DFT results

crystal; system; theory; remark; result
gaseous BH(NH3); name: amminehydridoboron; CCSD(T)//ωB97X-D3(BJ); "not checked against measurements; a ground state's spin is unsure; spin-contaminated"; "vertical IP 6.54 eV; adiabatic ionization energy 6.19 eV"
gaseous RuBr3; name: ruthenium tribromide; PBE0-D3(BJ)//ωB97X-D3(BJ); not checked against measurements; "vertical IP 9.04 eV; vertical electron affinity 3.02 eV; adiabatic electron affinity (AEA) 3.65 eV; anion VDE 3.97 eV"